Q: What does GGA-PBEsol give for the band of the Hf-O stretch of OH bonded to Hf (mixed with the bend of OH bonded to Hf; the 3rd highest in wavenumber of 3 such; 2 modes per cell) at the reacting site before the step Hf-O-H* + GaMe3 → Hf-O-GaMe2* + CH4 (earlier: HfCl4 binds at O-H and loses Cl as HCl, then H2O replaces the grafted group's Cl with OH, releasing HCl (three times)) on Q³ α-cristobalite SiO$_{2}$(101) surface (4.9 SiOH nm⁻²) (slab model with a cell area of 1.6 nm²) (remark: not checked against measurements; rough, from few k-points)?
A: The per-cell infrared absorption intensity summed over x and y in the surface plane is 410 km/mol.

Task: estimate the rev-vdW-DF2 result for the band of the N-H stretch of weakly hydrogen-bonded NH bonded to two Si (mixed with the antisymmetric N-H stretch of weakly hydrogen-bonded NH2 bonded to Hf and Si; one mode per cell) at the reacting site after the step N-H* + Hf(NMe2)4 → N-Hf(NMe2)3* + HNMe2 on NH$_{2}$/NH-terminated β-Si$_{3}$N$_{4}$(0001) (6.0 NH$_{2}$ nm⁻², 6.0 NH nm⁻²) (slab model with a cell area of 1.5 nm²) (remark: not checked against measurements; the product may have lower forms).
Answer: per-cell infrared absorption intensity for light polarized normal to the surface 2.3 km/mol